Simulation summary

Crystal & Symmetry & Case & Theory & Remark & Result \\
\hline
aqueous complex-formation reaction Sn(C$_{2}$H$_{4}$NO$_{2}$)(H$_{2}$O)$_{2}$⁺ + C$_{2}$H$_{4}$NO$_{2}$⁻ = Sn(C$_{2}$H$_{4}$NO$_{2}$)$_{2}$⁰ + 2 H$_{2}$O & - & ligand, in any protonation state: glycinate & ωB97M-V/SMD//B3LYP-D4 with no outer waters & this method missed its lab check; the method's mean absolute error on like measurements is 9.3 log units & log K for binding at 25 °C 14.0; standard molar Gibbs energy of reaction at 25 °C -79.8 kJ mol⁻¹ \\
Ti substituting for Mo at the coincidence interface of tetragonal MoSi2(110) with N-terminated TiN(111) & - & one solute atom per 0.71 nm², matched at 4:9 surface cells, rotated by 0.1°, TiN strained by 0.9% and 0.6% & RPBE & not checked against measurements; an idealized interface, with no sites tried inside the TiN; the solute relaxes over 1 Å off that site & min E$_{seg}$ vs. substitutional solute in bulk MoSi$_{2}$ (E$_{seg}$ < 0: segregation favored) -2.32 eV \\
Al$_{3}$Ir & P6$_{3}$/mmc & suspended (0001)-oriented film, 0.77 nm in thickness,, 6 atomic planes thick, aluminum outermost on each side, initially 1.32 Å from the aluminum–iridium plane beneath & PBEsol on rescaled r²SCAN geometries & - & maximum magnetic moment per atomic site 0.09 μ_B; lowest site magnetic moment (largest moment taken as positive) -0.09 μ_B; signed sum of atomic magnetic moments in the 8-atom cell 0.00 μ_B \\
the reaction Ru(cyclo[CCHCHCHCHCH])* → Ru* + cyclo[CCHCHCHCHCH]* on Ru(10-15) & - & - & harmonic transition-state theory on rev-vdW-DF2 & this method missed its lab check on barriers; an adsorbate's ring lies on the surface, and has nearly left its metal; no saddle, and the path may rise further & log10(k$_{f}$/s⁻¹) at 200 °C 9.4; log10(k$_{f}$/s⁻¹) at 300 °C 9.9; log10(k$_{f}$/s⁻¹) at 400 °C 10.3 \\
beta-Si3N4 & P63/m & Os on Si's site, charge +2, spin 1, about Cs symmetry, nucleus: N with 2 Si at 1.76 to 1.79 Å and 1 Os at 1.86 Å, 1.86 Å from the atom with the most spin, mean of 2 alike & PBEsol on HSE06 geometries & the ground state is unsure; the sign means little, as η is near 1 & C$_{Q}$(¹⁴N) -1.57 MHz \\
quartz (SiO$_{2}$) & P3$_{2}$21 & Ge–vacancy complex ($\mathrm{Ge_{Si}}$–$\mathrm{V_{O}}$), μ$_{tot}$(q = +1) = 1 μB, μ$_{tot}$(q = 0) = 0 μB, q = +1 in a metastable atomic configuration & r2SCAN & one charge is never the lowest (negative U); such values missed their lab check & energy of the effective phonon mode at charge +1, 1D configuration coordinate for the +1/0 transition 23 meV; reorganisation energy λ for q = 0, starting at the q = +1 equilibrium geometry 2.14 eV; Huang–Rhys factor S for relaxation in charge state 0 from the geometry of charge state +1 45; energy of the effective phonon mode at charge 0, 1D configuration coordinate for the +1/0 transition 42 meV; emission FWHM at 0 K for electron capture in charge state +1 0.74 eV \\
InGaZnO$_{4}$ (R3m) containing 1.4×10²¹ cm⁻³ of I_O defects (2.78% of O sites) & - & Ga and Zn in different layers, q = 0 dopant with periodic images, nearest neighbors 1 Ga and 3 Zn, r2SCAN lattice of the undoped host, no SOC & LAK on r²SCAN geometries & not checked against measurements & dopant-induced CB edge shift (host-core reference) 0.018 eV; spectral weight retained by the conduction band edge 94 %; projection of the CBM state onto I 1.2 % \\
Ta$_{2}$AlC & P6$_{3}$/mmc & Al-site Li ($\mathrm{Li_{Al}}$) & RPBE on r²SCAN geometries & not checked against measurements & Li impurity formation energy, referenced to bulk Li and bulk Al 1.08 eV \\
BF$_{2}$* → BF* + F* on Ir(100) & - & - & RPBE//rev-vdW-DF2 & - & activation energy (E$_{a}$) relative to the adsorbed reactant state 0.96 eV \\
2H-WS2 & P63/mmc & N on S's site, 2H polytype, at the measured lattice, charge -1, C3v symmetry, local vibrational mode: the highest of 3 & RPBE & - & harm. freq. 580 cm^-1 \\
gas-phase silylation reaction WO$_{2}$Cl$_{2}$ + SiH$_{2}$Cl$_{2}$ → WO$_{2}$(SiHCl$_{2}$)Cl + HCl & - & - & CCSD(T)//ωB97X-D3(BJ) & not checked against measurements; its basis overbinds saddles with such heavy atoms, so the barrier is probably too low & enthalpy barrier at 298 K with respect to the free reactants on the singlet potential energy surface 172.4 kJ mol⁻¹ \\
Hf(OH)$_{3}$-OHf(OH)$_{3}$ cluster model of HfO$_{2}$ at the fourth transition state of its aqueous Hf-O bond cleavage by H$_{3}$PO$_{4}$ & - & 2 further explicit waters, etchant at 1 mol/L, a path on which the metal first binds the new group; at this point: Hf-O forms & ωB97M-V/SMD//B3LYP-D4 & - & Wiberg bond order (WBO) of the hafnium–oxygen bond to the leaving group 0.51; IAO atomic charge at the Hf centre 1.80 e; IAO charge q(O) of the leaving atom -0.81 e; WBI(Hf–O, forming) 0.07 \\